{"formula": "ScSe3", "sg": "Cmcm", "xc": "SOGGA", "remark": "doubtful: it includes the strain energy of another functional's geometry", "formation energy per atom [eV atom⁻¹]": -1.07}
{"formula": "monoclinic Na2AlNiO4", "sg": "P2/m, #10", "xc": "DFT-PBEsol", "remark": "not the ground state", "formation energy per atom [eV atom⁻¹]": -1.90}
{"formula": "tetragonal AgTaF6", "sg": "P4_2/mcm, #132", "xc": "PET-MAD-S 1.6 (machine-learned potential)", "formation energy per atom [eV atom⁻¹]": -2.98}
{"formula": "cubic Zr4Cu3Ni5Sn4", "sg": "P-43m, #215", "xc": "DFT-PBEsol", "formation energy per atom [eV atom⁻¹]": -0.46}
{"formula": "trigonal FeAg3C6N6", "sg": "P-31m, #162", "xc": "DFT-r2SCAN", "remark": "doubtful: it includes the strain energy of another functional's geometry", "formation energy per atom [eV atom⁻¹]": 0.41}
{"formula": "rhombohedral CaAgTeI", "sg": "R-3m, #166", "xc": "DFT (LDA)", "remark": "doubtful: it includes the strain energy of another functional's geometry", "formation energy per atom [eV atom⁻¹]": -1.19}
{"formula": "orthorhombic RhPt2NiAl4", "sg": "Cmmm, #65", "xc": "DFT-r2SCAN", "formation energy per atom [eV atom⁻¹]": -0.95}
{"formula": "tetragonal Cu2Ge", "sg": "P4/nmm, #129", "xc": "DFT-PBEsol", "formation energy per atom [eV atom⁻¹]": 0.02}
{"formula": "tetragonal RuPtCuAl6", "sg": "P4mm, #99", "xc": "DFT-r2SCAN", "formation energy per atom [eV atom⁻¹]": -0.44}
{"formula": "hexagonal YAgAl", "sg": "P-6m2, #187", "xc": "BLYP", "remark": "doubtful: it includes the strain energy of another functional's geometry", "formation energy per atom [eV atom⁻¹]": -0.48}
{"formula": "Rb2Te5", "sg": "C2/m", "xc": "DFT-HSE06", "formation energy per atom [eV atom⁻¹]": -0.60}
{"formula": "orthorhombic CaCd2SSe2", "sg": "Imm2, #44", "xc": "DFT-HSE06", "formation energy per atom [eV atom⁻¹]": -1.16}